{"formula": "tetragonal EuSO4", "sg": "No. 82", "xc": "r2SCAN+rVV10", "largest atomic magnetic moment [μB]": 6.84, "μ0M [T]": 1.10, "ferromagnetic stabilization energy relative to the lowest competing magnetic order [meV per magnetic atom]": 1}
{"formula": "tetragonal Ce3O3Br2", "sg": "No. 129", "xc": "r2SCAN+rVV10", "largest atomic magnetic moment [μB]": 1.08, "μ0M [T]": 0.28, "ferromagnetic stabilization energy relative to the lowest competing magnetic order [meV per magnetic atom]": 0.0}
{"formula": "Rb2AgCuF6", "sg": "Fm-3m", "xc": "HSE06", "largest atomic magnetic moment [μB]": 1.24, "μ0M [T]": 0.00, "ferromagnetic stabilization energy relative to the lowest competing magnetic order [meV per magnetic atom]": -16}
{"formula": "orthorhombic VCuO3", "sg": "No. 63", "xc": "r²SCAN", "largest atomic magnetic moment [μB]": 0.71, "μ0M [T]": 0.34}
{"formula": "MgV7O8", "sg": "C2/m", "xc": "r²SCAN", "largest atomic magnetic moment [μB]": 2.08, "μ0M [T]": 0.00, "ferromagnetic stabilization energy relative to the lowest competing magnetic order [meV per magnetic atom]": -409}
{"formula": "tetragonal CoMnNa2P2", "sg": "No. 129", "xc": "r²SCAN", "largest atomic magnetic moment [μB]": 3.64, "μ0M [T]": 0.00, "absolute DOS spin polarization at EF [%]": 0.0, "ferromagnetic stabilization energy relative to the lowest competing magnetic order [meV per magnetic atom]": -271}
{"formula": "triclinic RhK3O3", "sg": "No. 2", "xc": "r²SCAN", "largest atomic magnetic moment [μB]": 0.98, "μ0M [T]": 0.00, "ferromagnetic stabilization energy relative to the lowest competing magnetic order [meV per magnetic atom]": -4.8}
{"formula": "rhombohedral Ni4KF12", "sg": "No. 148", "xc": "r2SCAN+U", "largest atomic magnetic moment [μB]": 1.63, "μ0M [T]": 0.28, "ferromagnetic stabilization energy relative to the lowest competing magnetic order [meV per magnetic atom]": 34}
{"formula": "orthorhombic FeRe5B2", "sg": "No. 38", "xc": "r²SCAN", "largest atomic magnetic moment [μB]": 2.32, "μ0M [T]": 0.00, "absolute DOS spin polarization at EF [%]": 0.0, "ferromagnetic stabilization energy relative to the lowest competing magnetic order [meV per magnetic atom]": -16}
{"formula": "cubic FeV3", "sg": "No. 223", "xc": "r²SCAN", "largest atomic magnetic moment [μB]": 1.59, "μ0M [T]": 0.00, "absolute DOS spin polarization at EF [%]": 0.0, "ferromagnetic stabilization energy relative to the lowest competing magnetic order [meV per magnetic atom]": -24}
{"formula": "cubic ReLaRa2O6", "sg": "No. 225", "xc": "HSE06", "largest atomic magnetic moment [μB]": 0.89, "μ0M [T]": 0.00, "ferromagnetic stabilization energy relative to the lowest competing magnetic order [meV per magnetic atom]": -16}
{"formula": "monoclinic Cr5NaSe8", "sg": "No. 12", "xc": "r²SCAN", "largest atomic magnetic moment [μB]": 3.01, "μ0M [T]": 0.59, "ferromagnetic stabilization energy relative to the lowest competing magnetic order [meV per magnetic atom]": 15}